Calculated properties

trigonal CdZn<sub>2</sub>Se<sub>2</sub>Te (P3m1) | Stillinger-Weber (force field) | bulk modulus: 63 GPa
AgPd5Cd2 (I4/mmm) | SevenNet-l3i5 (machine-learned potential) | bulk modulus: 128 GPa
tetragonal Ba<sub>2</sub>Au<sub>5</sub>Sb<sub>2</sub>As (P-4m2) | PET-OMat-S (machine-learned potential) | bulk modulus: 57 GPa
CaLa3Y4C16 (I4mm) | PET-OMAD-S (machine-learned potential) | bulk modulus: 104 GPa
Fe2Pd3Ni7 (Cmmm) | EAM (force field) | bulk modulus: 149 GPa
orthorhombic Y<sub>2</sub>Cu<sub>2</sub>Ga (Immm) | PBEsol | bulk modulus: 87 GPa
rhombohedral NbCo<sub>3</sub> (R-3m) | r2SCAN | bulk modulus: 260 GPa
tetragonal ScMnGe (P4/nmm) | r2SCAN (remark: doubtful) | bulk modulus: 92 GPa